Computed values

Ca₃B₂N₄ (Cmce) by r²SCAN -> optical permittivity ε_opt 3.96, lowest optical phonon frequency 55 1/cm, highest zone-centre vibrational frequency including the LO shift 1825 1/cm, reciprocal effective permittivity for polarons (1/ε∞ − 1/ε0) 0.175
Hg(SCN)Cl (Pnma) by r²SCAN -> optical permittivity ε_opt 3.80
LiMgF3 (R-3) by GGA-PBEsol -> optical permittivity ε_opt 2.02, frequency of the lowest-lying optic mode at the zone centre 150 1/cm, highest zone-centre vibrational frequency including the LO shift 628 1/cm, reciprocal effective permittivity for polarons (1/ε∞ − 1/ε0) 0.364
LiSrBr3 (Cmcm) by r²SCAN -> optical permittivity ε_opt 3.32, frequency of the lowest-lying optic mode at the zone centre 32 1/cm, highest zone-centre vibrational frequency including the LO shift 331 1/cm, average polar-mode frequency ⟨ω⟩ 35 1/cm
K₂HfF₆ (potassium hexafluorohafnate) (P3̄) by r²SCAN -> optical permittivity ε_opt 2.12
In(TeO3)F (P21/c) by r²SCAN -> optical permittivity ε_opt 3.76
NaHfF5 (Pnma) by r²SCAN -> optical permittivity ε_opt 2.06, frequency of the lowest-lying optic mode at the zone centre 20 1/cm, highest zone-centre vibrational frequency including the LO shift 619 1/cm
sodium tin phosphide NaSnP (R3m) by r²SCAN -> optical permittivity ε_opt 9.00, frequency of the lowest-lying optic mode at the zone centre 86 1/cm, highest zone-centre vibrational frequency including the LO shift 325 1/cm, ν(Na) for oscillation in unison with its own images 119 1/cm
BaBeF₄ (barium tetrafluoroberyllate) (I4₁/amd) by r²SCAN -> optical permittivity ε_opt 2.05
Sr₃CaSi₂S₈ (P1) by r²SCAN -> optical permittivity ε_opt 4.39, frequency of the lowest-lying optic mode at the zone centre 62 1/cm, highest zone-centre vibrational frequency including the LO shift 580 1/cm, average polar-mode frequency ⟨ω⟩ 88 1/cm
cesium bismuth sulfide CsBi₅S₈ (C2/m) by r²SCAN -> optical permittivity ε_opt 9.30
PbPd(CN)₄ (P2/c) by r²SCAN -> optical permittivity ε_opt 3.56
LiF (lithium fluoride) (P6₃mc) by r²SCAN -> optical permittivity ε_opt 1.83, frequency of the lowest-lying optic mode at the zone centre 92 1/cm, highest zone-centre vibrational frequency including the LO shift 685 1/cm; vs measured: LiF (Fm-3m): electronic permittivity 1.92 (square of refractive index)
HgTiO3 (R-3c) by r²SCAN -> optical permittivity ε_opt 7.61, frequency of the lowest-lying optic mode at the zone centre -161 1/cm, highest zone-centre vibrational frequency including the LO shift 759 1/cm
cesium silver copper iodide Cs₂AgCuI₄ (P4̄m2) by r²SCAN -> optical permittivity ε_opt 4.03
NaAsF₆ (sodium hexafluoroarsenate) (Cm) by r²SCAN -> optical permittivity ε_opt 1.73, frequency of the lowest-lying optic mode at the zone centre -29 1/cm, highest zone-centre vibrational frequency including the LO shift 747 1/cm
Mg₂NF (Pmma) by r²SCAN -> optical permittivity ε_opt 3.57, frequency of the lowest-lying optic mode at the zone centre 81 1/cm, highest zone-centre vibrational frequency including the LO shift 746 1/cm, average polar-mode frequency ⟨ω⟩ 273 1/cm
monoclinic GaAlO3 (C2/m) by r²SCAN -> optical permittivity ε_opt 3.34, frequency of the lowest-lying optic mode at the zone centre 121 1/cm, highest zone-centre vibrational frequency including the LO shift 851 1/cm
silver lutetium telluride AgLuTe₂ (P3m1) by r²SCAN -> optical permittivity ε_opt 8.59, frequency of the lowest-lying optic mode at the zone centre 51 1/cm, frequency of the highest phonon mode 172 1/cm
rubidium potassium tungsten oxide RbKWO₄ (Cm) by r²SCAN -> optical permittivity ε_opt 2.54, frequency of the lowest-lying optic mode at the zone centre 34 1/cm, highest zone-centre vibrational frequency including the LO shift 941 1/cm
Na3SbO4 (P2/c) by r²SCAN -> optical permittivity ε_opt 3.01
RbBF₄ (rubidium tetrafluoroborate) (R3m) by r²SCAN -> optical permittivity ε_opt 1.80, frequency of the lowest-lying optic mode at the zone centre 65 1/cm, highest zone-centre vibrational frequency including the LO shift 1142 1/cm
Au₂GeS₃ (Cmc2₁) by r²SCAN -> optical permittivity ε_opt 6.59, frequency of the lowest-lying optic mode at the zone centre 20 1/cm, highest zone-centre vibrational frequency including the LO shift 415 1/cm, reciprocal effective permittivity for polarons (1/ε∞ − 1/ε0) 0.0282
sodium dysprosium titanium oxide NaDyTi₂O₆ (Pmc2₁) by r²SCAN -> optical permittivity ε_opt 5.28, frequency of the lowest-lying optic mode at the zone centre 114 1/cm, highest zone-centre vibrational frequency including the LO shift 865 1/cm, average polar-mode frequency ⟨ω⟩ 186 1/cm